H-containing amorphous SiOCN (11 at.% H, simulated as Si<sub>40</sub>O<sub>40</sub>N<sub>18</sub>C<sub>10</sub>H<sub>14</sub>), reaction Si-O + H2O → Si-OH + H-O of one molecule with one Si-O bond, local environment of one typical 1.63 Å bond: 2 O, 1 N and 1 C around the attacked Si, 2 Si around the departing O, with a 126° bond angle at the latter by r2SCAN+rVV10 (remark: the glass is a bond-switching model) -> ZPVE contribution to the reactant-complex energy (w.r.t. the infinitely separated molecule and glass) 0.09 eV
Ta<sub>2</sub>O<sub>5</sub> in non-crystalline form, reaction Ta-O + H2O → Ta-OH + H-O of one molecule with one Ta-O bond, for one representative 2.07 Å Ta–O bond, attacked Ta coordinated by 6 O, leaving O by 3 Ta, at 106° and 106° to the breaking bond by r2SCAN+rVV10 (remark: a learned potential made the glass; other bonds change too) -> ZPVE contribution to the reactant-complex energy (w.r.t. the infinitely separated molecule and glass) 0.11 eV
glassy SiO_x at x = 1.5 (Si<sub>44</sub>O<sub>66</sub> structural model), reaction Si-O + H2O → Si-OH + H-O of one molecule with one Si-O bond, attack on Si bonded to 4 O, cleaving one 1.63 Å bond to O that bridges 2 Si at 153°, site chosen for low product energy by r2SCAN+rVV10 (remark: the glass is a bond-switching model) -> ZPVE contribution to the reactant-complex energy (w.r.t. the infinitely separated molecule and glass) 0.10 eV, ZPE correction to the TS energy (relative to the gas-phase molecule and the empty glass) 0.00 eV, zero-point vibrational energy correction to the reaction energy (isolated molecule and bare glass as reactants) 0.11 eV
organosilicate glass (SiCOH) with CH2 as a quarter of its bridges (modelled as Si32C16O48H32), reaction Si-O + H2 → Si-H + H-O of one molecule with one Si-O bond, at one 1.63 Å bond picked as typical, with the attacked Si bonded to 4 O, and the leaving O to 2 Si at an angle of 128° to the bond by r2SCAN+rVV10 (remark: the glass is a bond-switching model) -> ZPVE contribution to the reactant-complex energy (w.r.t. the infinitely separated molecule and glass) 0.02 eV, ZPE correction to the TS energy (relative to the gas-phase molecule and the empty glass) 0.11 eV, zero-point vibrational energy correction to the reaction energy (isolated molecule and bare glass as reactants) 0.25 eV
porous organosilicate glass (SiCOH) with two methyl groups to three Si (modelled as Si27C18O45H54), reaction Si-CH3 + HF → Si-F + CH4 of one molecule with one Si-CH3 bond, at one 1.84 Å bond picked as typical, with the attacked Si bonded to 3 O and 1 C, and the leaving C to 3 H and 1 Si at angles of 111°, 111° and 111° to the bond by r2SCAN+rVV10 (remark: the glass is a bond-switching model) -> ZPVE contribution to the reactant-complex energy (w.r.t. the infinitely separated molecule and glass) 0.09 eV, ZPE correction to the TS energy (relative to the gas-phase molecule and the empty glass) -0.01 eV, reaction zero-point correction ΔZPE (vs. free gas and empty glass, by-product outgassed) 0.05 eV
Si<sub>52</sub>N<sub>56</sub>H<sub>16</sub> supercell representing Si-rich amorphous SiN:H with 13 at% H, reaction Si-N + NH3 → Si-NH2 + H-N of one molecule with one Si-N bond, at one 1.78 Å bond picked as typical, with the attacked Si bonded to 3 N and 1 Si, and the leaving N to 3 Si at angles of 116° and 122° to the bond by r2SCAN+rVV10 (remark: the glass is a bond-switching model) -> ZPVE contribution to the reactant-complex energy (w.r.t. the infinitely separated molecule and glass) 0.08 eV
MgSiO<sub>3</sub> in non-crystalline form, reaction Si-O + NH3 → Si-NH2 + H-O of one molecule with one Si-O bond, at a representative 1.62 Å Si–O bond, attacked Si coordinated by 4 O, leaving O by 1 Si and 3 Mg at 80°, 128° and 139° to the bond by r2SCAN+rVV10 (remark: a learned potential made the glass; other bonds change too; counted from a lower form of the glass) -> ZPVE contribution to the reactant-complex energy (w.r.t. the infinitely separated molecule and glass) 0.17 eV
amorphous Al2SiO5, reaction Al-O + HF → Al-F + H-O of one molecule with one Al-O bond, at one 1.8 Å bond picked as typical, with the attacked Al bonded to 4 O, and the leaving O to 1 Si and 2 Al at angles of 92° and 138° to the bond by r2SCAN+rVV10 (remark: a learned potential made the glass; other bonds change too) -> ZPVE contribution to the reactant-complex energy (w.r.t. the infinitely separated molecule and glass) 0.07 eV
Si<sub>2</sub>N<sub>2</sub>O in non-crystalline form, reaction Si-N + HF → Si-F + H-N of one molecule with one Si-N bond, one scissile bond of 1.75 Å selected for a low-lying transition state, with 4 N around the target Si and 3 Si around the leaving N, whose other bonds are at 115° and 154° to it by r2SCAN+rVV10 (remark: a learned potential made the glass) -> ZPVE contribution to the reactant-complex energy (w.r.t. the infinitely separated molecule and glass) 0.07 eV
low-k organosilicate glass (SiCOH) with a 1:1 CH3:Si ratio (Si<sub>22</sub>C<sub>22</sub>O<sub>33</sub>H<sub>66</sub> supercell), reaction Si-O + H2 → Si-H + H-O of one molecule with one Si-O bond, scissile bond 1.63 Å, one site picked for low product energy, Si reaction center bound to 3 O and 1 C, departing O bound to 2 Si at 135° from the scissile bond by r2SCAN+rVV10 (remark: the glass is a bond-switching model) -> ZPVE contribution to the reactant-complex energy (w.r.t. the infinitely separated molecule and glass) 0.11 eV, ZPE correction to the TS energy (relative to the gas-phase molecule and the empty glass) 0.12 eV, zero-point vibrational energy correction to the reaction energy (isolated molecule and bare glass as reactants) 0.24 eV
amorphous SiOₓ with x = 1.75 (modelled as Si40O70), reaction Si-O + HF → Si-F + H-O of one molecule with one Si-O bond, at one 1.65 Å bond picked for a low transition state, with the attacked Si bonded to 3 O and 1 Si, and the leaving O to 2 Si at an angle of 135° to the bond by r2SCAN+rVV10 (remark: the glass is a bond-switching model) -> ZPVE contribution to the reactant-complex energy (w.r.t. the infinitely separated molecule and glass) 0.07 eV, ZPE correction to the TS energy (relative to the gas-phase molecule and the empty glass) -0.01 eV, zero-point vibrational energy correction to the reaction energy (isolated molecule and bare glass as reactants) 0.10 eV
Hf<sub>2</sub>Si<sub>2</sub>O<sub>5</sub>N<sub>2</sub> in non-crystalline form, reaction Si-N + NH3 → Si-NH2 + H-N of one molecule with one Si-N bond, a single 1.72 Å bond taken as typical, Si under attack has 2 Si–O and 2 Si–N bonds, leaving N bridges 3 Si with angles of 109° and 128° to the attacked bond by r2SCAN+rVV10 (remark: a learned potential made the glass) -> ZPVE contribution to the reactant-complex energy (w.r.t. the infinitely separated molecule and glass) 0.17 eV